First-principles data

| crystal | space group | method | result |
|---|---|---|---|
| Y₃Al₂Ge₂ | Immm | r²SCAN | energy above hull (E_hull) 11 meV/atom; cohesive energy 4.70 eV/atom; DOS at E_F 0.39 per eV per atom; bare Sommerfeld coefficient 6.44 mJ/(mol K²) |
| Cs₆Br₃Cl₂ | C2/m | r2SCAN+rVV10 | energy above hull (E_hull) 55 meV/atom; cohesive energy 2.99 eV/atom; mass per unit volume 3.40 g/cc |
| Tl₃CuTe₂Se₆ | C2/m | r2SCAN+rVV10 | energy above hull (E_hull) 61 meV/atom |
| La₆PN₄ | Cmcm | r²SCAN | energy above hull (E_hull) 8 meV/atom; cohesive energy 5.65 eV/atom; DOS at E_F 0.28 per eV per atom; bare Sommerfeld coefficient 7.4 mJ/(mol K²); mass per unit volume 6.57 g/cc |
| BaNiN | P4/mmm | r²SCAN | energy above hull (E_hull) 12 meV/atom |
| NiPt₅Bi | P4/mmm | r²SCAN | energy above hull (E_hull) 71 meV/atom; DOS at E_F 0.63 per eV per atom; bare Sommerfeld coefficient 10.43 mJ/(mol K²); energy of formation including the spin-orbit interaction -0.013 eV/atom |
| K₂Hg₂NiBr₈ | C2/m | r2SCAN+U+rVV10 | energy above hull (E_hull) 41 meV/atom; mass per unit volume 5.09 g/cc; energy of formation including the spin-orbit interaction -0.982 eV/atom |
| Ta₄MoSe₁₀ | Cm | r2SCAN+rVV10 | energy above hull (E_hull) 3 meV/atom |
| TiCo₄Zn₃ | I4/mmm | r²SCAN | energy above hull (E_hull) 82 meV/atom |
| RbU(SO4)2 | P63/mmc | r2SCAN+U | energy above hull (E_hull) 22 meV/atom |
| Rb2NaUTe4 | P2/m | r2SCAN+rVV10 | energy above hull (E_hull) 57 meV/atom |
| Ba₂AlGe | P2₁/m | r²SCAN | energy above hull (E_hull) 48 meV/atom; cohesive energy 3.39 eV/atom; DOS at E_F 0.08 per eV per atom; bare Sommerfeld coefficient 0.72 mJ/(mol K²); mass per unit volume 4.39 g/cc |
| BaAg₂AsS₄ | I222 | r2SCAN+rVV10 | energy above hull (E_hull) 95 meV/atom; cohesive energy 3.68 eV/atom |
| CaNi₂(O₂)(PO₄)₂ | Fddd | r2SCAN+U | energy above hull (E_hull) 42 meV/atom; DOS at E_F 0.25 per eV per atom; bare Sommerfeld coefficient 8.8 mJ/(mol K²); mass per unit volume 3.85 g/cc |
| CaCu5-type GdCo₅ | - | r²SCAN | energy above hull (E_hull) 0.0 meV/atom; DOS at E_F 0.86 per eV per atom; bare Sommerfeld coefficient 12.18 mJ/(mol K²) |
| MoS₂Cl₃ | P2₁/c | r2SCAN+U+rVV10 | energy above hull (E_hull) 196 meV/atom |